Simulation summary

AlN/Al<sub>x</sub>Ga<sub>1−x</sub>N (x = 0.75) heterostructure, (0001) orientation, at the in-plane lattice constant of AlN by HSE06 + SOC (remark: this method failed a lab check: barrier for holes) => valence-band offset (AlN minus Al<sub>0.75</sub>Ga<sub>0.25</sub>N) -0.127 eV
Al<sub>x</sub>Ga<sub>1−x</sub>N (x = 0.3125)/GaN heterostructure, (0001) orientation, at the in-plane lattice constant of GaN by HSE06 + SOC (remark: this method failed a lab check: barrier for holes) => valence-band offset (Al<sub>0.3125</sub>Ga<sub>0.6875</sub>N minus GaN) -0.239 eV
β-Al0.25Ga1.75O3/β-Al1.25Ga0.75O3 on β-AlGaO3(−201) by a dielectric-dependent hybrid + SOC (remark: this method failed a lab check: barrier for holes) => valence-band offset (β-Al<sub>0.25</sub>Ga<sub>1.75</sub>O<sub>3</sub> minus β-Al<sub>1.25</sub>Ga<sub>0.75</sub>O<sub>3</sub>) 0.284 eV
Sr0.5Pb0.5HfO3/PbSnO3 on PrScO3(001) by a dielectric-dependent hybrid + SOC => valence-band offset (Sr<sub>0.5</sub>Pb<sub>0.5</sub>HfO<sub>3</sub> minus PbSnO<sub>3</sub>) 0.300 eV, computed bandgap of Sr<sub>0.5</sub>Pb<sub>0.5</sub>HfO<sub>3</sub> 4.15 eV, computed bandgap of PbSnO<sub>3</sub> 3.03 eV